Calculated properties

PBEsol gives ordered Hf₀.₂₅Ti₀.₇₅O₂ (Pm) a mean distance from Ti to its 5 nearest neighbours of 1.901 Å.